Computed values

At the DFT (r2SCAN) level, Ta3Ti2W3 (Immm) ([001] axis strained uniaxially by -0.8%) shows a density of states N(E) averaged over approximately EF ± 0.2 eV of 1.007 states/eV per atom, an energy difference ΔE with respect to the unstrained lattice of 0.668 meV/atom and an applied uniaxial stress (σ > 0 for tension) of -1.522 GPa.